| Formula | Functional | Hirshfeld atomic charge q(Mo) in the product [e] | Hirshfeld atomic charge q(Si) in the product [e] |
|---|---|---|---|
| gas-phase reaction between MoOCl4 and SiHCl yielding the insertion product MoO(SiHCl2)Cl3 | ωB97X-D3(BJ) | 0.69 | 0.20 |